When YCuSnTe3 in P21/m is calculated with r2SCAN+rVV10, the mean Bader charge on yttrium atoms is 1.81 e, the mean Bader charge on copper atoms is 0.17 e, the mean Bader charge on tin atoms is 0.84 e and the mean Bader charge on tellurium atoms is -0.94 e.

When Ag7TaS6 in #8 is calculated with r2SCAN, the mean Bader charge on silver atoms is 0.39 e, the mean Bader charge on tantalum atoms is 2.03 e and the mean Bader charge on sulfur atoms is -0.80 e.

When manganese(III) metaphosphate in #56 is calculated with r2SCAN+U, the mean Bader charge on manganese atoms is 2.02 e, the mean Bader charge on phosphorus atoms is 3.90 e and the mean Bader charge on oxygen atoms is -1.52 e.

We ran r2SCAN on SrAlVO5 in #15 and found that its mean Bader charge on strontium atoms is 1.65 e, its mean Bader charge on aluminum atoms is 2.59 e, its mean Bader charge on vanadium atoms is 2.25 e and its mean Bader charge on oxygen atoms is -1.30 e.

When PbFCl-type NdSeF is calculated with r2SCAN, the mean Bader charge on neodymium atoms is 2.07 e, the mean Bader charge on selenium atoms is -1.22 e and the mean Bader charge on fluorine atoms is -0.85 e.

When Rb2OsF8 in Imm2 is calculated with r2SCAN, the mean Bader charge on rubidium atoms is 0.94 e, the mean Bader charge on osmium atoms is 2.95 e and the mean Bader charge on fluorine atoms is -0.60 e.

We ran r2SCAN+rVV10 on Rb4EuBr6 in #167 and found that its mean Bader charge on rubidium atoms is 0.85 e, its mean Bader charge on europium atoms is 1.49 e and its mean Bader charge on bromine atoms is -0.81 e.

We ran r2SCAN+rVV10 on Cs2Si2Se5 in #15 and found that its mean Bader charge on cesium atoms is 0.82 e, its mean Bader charge on silicon atoms is 2.24 e and its mean Bader charge on selenium atoms is -1.22 e.

We ran r2SCAN on Y4ZrCu5 in P4/mmm and found that its mean Bader charge on yttrium atoms is 1.50 e, its mean Bader charge on zirconium atoms is 1.30 e and its mean Bader charge on copper atoms is -1.46 e.

When PdPt2B in #74 is calculated with r2SCAN, the mean Bader charge on palladium atoms is -0.03 e, the mean Bader charge on platinum atoms is -0.29 e and the mean Bader charge on boron atoms is 0.60 e.

We ran r2SCAN on Ni2AlSi3 in #20 and found that its mean Bader charge on nickel atoms is -1.27 e, its mean Bader charge on aluminum atoms is 2.13 e and its mean Bader charge on silicon atoms is 0.14 e.

When Ca8In2Bi in #12 is calculated with r2SCAN, the mean Bader charge on calcium atoms is 1.17 e, the mean Bader charge on indium atoms is -3.21 e and the mean Bader charge on bismuth atoms is -2.64 e.

We ran r2SCAN on NaCd4As3 in #166 and found that its mean Bader charge on sodium atoms is 0.85 e, its mean Bader charge on cadmium atoms is 0.52 e and its mean Bader charge on arsenic atoms is -0.98 e.

We ran r2SCAN on Nb2Co2Ga in #71 and found that its mean Bader charge on niobium atoms is 1.05 e, its mean Bader charge on cobalt atoms is -0.95 e and its mean Bader charge on gallium atoms is -0.19 e.

When Cs3P2 in C2/c is calculated with r2SCAN+rVV10, the mean Bader charge on cesium atoms is 0.68 e and the mean Bader charge on phosphorus atoms is -1.02 e.

When Sc3MoC3 in Cmcm is calculated with r2SCAN, the mean Bader charge on scandium atoms is 1.71 e, the mean Bader charge on molybdenum atoms is 0.59 e and the mean Bader charge on carbon atoms is -1.91 e.

When LiV(SO4)2 in #1 is calculated with r2SCAN+U, the mean Bader charge on lithium atoms is 0.92 e, the mean Bader charge on vanadium atoms is 2.09 e, the mean Bader charge on sulfur atoms is 4.13 e and the mean Bader charge on oxygen atoms is -1.41 e.

We ran r2SCAN+U on NiCr3(PO4)6 in #1 and found that its mean Bader charge on nickel atoms is 1.65 e, its mean Bader charge on chromium atoms is 2.26 e, its mean Bader charge on phosphorus atoms is 3.90 e and its mean Bader charge on oxygen atoms is -1.33 e.

When Li2PtH2 in #71 is calculated with r2SCAN, the mean Bader charge on lithium atoms is 0.87 e, the mean Bader charge on platinum atoms is -0.83 e and the mean Bader charge on hydrogen atoms is -0.46 e.

We ran r2SCAN on RbK(BH4)2 in #166 and found that its mean Bader charge on rubidium atoms is 0.86 e, its mean Bader charge on potassium atoms is 0.86 e, its mean Bader charge on boron atoms is 1.80 e and its mean Bader charge on hydrogen atoms is -0.67 e.

When TlSc2F7 in #65 is calculated with r2SCAN, the mean Bader charge on thallium atoms is 0.92 e, the mean Bader charge on scandium atoms is 2.27 e and the mean Bader charge on fluorine atoms is -0.78 e.

When K2MnF5·H2O in #11 is calculated with r2SCAN+U, the mean Bader charge on potassium atoms is 0.90 e, the mean Bader charge on manganese atoms is 2.03 e, the mean Bader charge on oxygen atoms is -1.26 e, the mean Bader charge on hydrogen atoms is 0.63 e and the mean Bader charge on fluorine atoms is -0.77 e.

We ran r2SCAN on FePt5Cu4 in #123 and found that its mean Bader charge on iron atoms is 0.86 e, its mean Bader charge on platinum atoms is -0.49 e and its mean Bader charge on copper atoms is 0.40 e.

We ran r2SCAN on BiMnS2Cl in #62 and found that its mean Bader charge on bismuth atoms is 1.39 e, its mean Bader charge on manganese atoms is 1.34 e, its mean Bader charge on sulfur atoms is -0.99 e and its mean Bader charge on chlorine atoms is -0.75 e.